Calculated properties

PW91 gives a Ni-for-Co substitution in Co1 Mn1 Nb2 Sb2 (No. 160) (1 in 4) (remark: doubtful: it includes the strain energy of another functional's geometry) a substitution energy of 0.8 eV.
PET-OMAD-S (machine-learned potential) gives Al2 As5 Ga2 In1 (No. 8) an elastic Debye temperature of 303.8 K.
DFT-PBEsol predicts that the Cd1 O4 Zn3(11-20) surface (No. 156) (6.6 Å film) has a surface energy of 0.9 J/m2.
DFT (LDA) predicts that the Mo1 N2 W1(100) surface (No. 44) (5.7 Å film) has a work function of 4.5 eV.
DFT-PBEsol predicts that the chromium(III) tantalate(010) surface (No. 65) (6.6 Å film) has an electron affinity of 4.5 eV.
DFT-PBEsol gives the (0001) surface of C40 TaSi2 (P6222) (4.4 Å film) (remark: doubtful: it includes the strain energy of another functional's geometry) a surface energy of 2.4 J/m2.
TPSS predicts that the (110) surface of InN (F-43m) (5.4 Å film) (remark: doubtful: it includes the strain energy of another functional's geometry) has a surface energy of 1.4 J/m2.
PBE+D3(BJ) gives ZrSnTe4 (P2/m) a lattice constant a of 6.344 Å, a lattice constant b of 3.904 Å, a lattice constant c of 7.332 Å, a density of 6.587 g/cm³, a mean distance to the nearest neighbour of 2.898 Å and a β of the conventional cell of 90.77 °.